KAuO2 (Pmmm)
functional: r2SCAN+rVV10
mass density: 7.23 g/cm^3
decomposition energy ΔEd (compound minus competing phases): -124 meV/atom
E_coh: 3.55 eV/atom
expt.: density 7.06 g/cm³ (X-ray powder diffraction)

InSbSe (C2/m)
functional: r2SCAN+rVV10
mass density: 5.75 g/cm^3
decomposition energy ΔEd (compound minus competing phases): 124 meV/atom
E_coh: 3.03 eV/atom

Ga₂AlTe₃ (C2/m)
functional: r2SCAN+D4
mass density: 4.88 g/cm^3
decomposition energy ΔEd (compound minus competing phases): 0 meV/atom

NbTe₂ (P6̄m2)
functional: r2SCAN+rVV10
mass density: 7.00 g/cm^3
decomposition energy ΔEd (compound minus competing phases): -49 meV/atom
E_coh: 4.47 eV/atom
DOS at EF: 0.43 per eV per atom
expt.: NbTe2 (hexagonal): density 7.6 g/cm³ (298 K)

Ca₂Al₃ (Fdd2)
functional: r2SCAN meta-GGA
mass density: 2.19 g/cm^3
decomposition energy ΔEd (compound minus competing phases): 55 meV/atom
E_coh: 3.28 eV/atom
DOS at EF: 0.46 per eV per atom

ordered MgSnAs₁.₅P₀.₅ (C2)
functional: r2SCAN meta-GGA
mass density: 4.18 g/cm^3
decomposition energy ΔEd (compound minus competing phases): 2 meV/atom
E_coh: 3.14 eV/atom

CaAuAs (P6₃/mmc)
functional: r2SCAN meta-GGA
mass density: 7.72 g/cm^3
decomposition energy ΔEd (compound minus competing phases): -125 meV/atom
E_coh: 3.78 eV/atom
DOS at EF: 0.03 per eV per atom

TiTaN (P3m1)
functional: r2SCAN meta-GGA
mass density: 10.52 g/cm^3
decomposition energy ΔEd (compound minus competing phases): 42 meV/atom
E_coh: 7.08 eV/atom
DOS at EF: 0.26 per eV per atom

Sc₂Se₃ (Fddd)
functional: r2SCAN meta-GGA
mass density: 4.48 g/cm^3
decomposition energy ΔEd (compound minus competing phases): -100 meV/atom
E_coh: 5.10 eV/atom
expt.: density 4.55 g/cm³ (Sc2S3 type, orthorhombic, 298 K), cohesive energy 4.91 eV per atom (heats of formation)

Ni₂Pd₃ (C2/c)
functional: r2SCAN meta-GGA
mass density: 10.78 g/cm^3
decomposition energy ΔEd (compound minus competing phases): 47 meV/atom
E_coh: 4.29 eV/atom
DOS at EF: 0.87 per eV per atom

Cu₂HgSiSeS₃ (Cm)
functional: r2SCAN meta-GGA
mass density: 5.51 g/cm^3
decomposition energy ΔEd (compound minus competing phases): 30 meV/atom
E_coh: 3.49 eV/atom

Tl₂PbZrSe₄ (C2/c)
functional: r2SCAN+rVV10
mass density: 7.53 g/cm^3
decomposition energy ΔEd (compound minus competing phases): -10 meV/atom
E_coh: 4.02 eV/atom